{"formula": "LiInGaI3 (lithium indium gallium iodide)", "sg": "P2_1/m", "xc": "r²SCAN+rVV10", "I 5p orbital occupancy per atom": 5.3, "band center ε_5p − E_VBM of occupied I states [eV]": -2.54}
{"formula": "Rb3CePu3S8 (rubidium cerium plutonium sulfide)", "sg": "R-3m", "xc": "r²SCAN+rVV10", "minimum Pu–S interatomic distance [Å]": 2.78, "minimum Ce–S interatomic distance [Å]": 2.79, "minimum Rb–S interatomic distance [Å]": 3.34}